TASK run on Mg2AsP7 (P1), +2% biaxial strain in the (001) plane, other dimensions held finished: calculated electronic band gap = 1.12 eV
evGW0@PBEsol run on Ga2S2Te (Cc), uniaxial strain ε = +3% along [100] finished: calculated electronic band gap = 2.98 eV